Calculated properties

- In1 Sn1 Te2 (R-3m, #166): r²SCAN+rVV10 current spin polarisation (positive for majority spin) 0.00 %, root mean square Fermi velocity 7.94 10⁵ m/s, lowest plasma frequency ωp along any direction 4.59 eV, resistivity scaling figure of merit ρ0 × λ 19.0 10⁻¹⁶ Ω m², ρλ along the best axis 17.5 10⁻¹⁶ Ω m², (ρλ)_max (worst axis) 19.8 10⁻¹⁶ Ω m²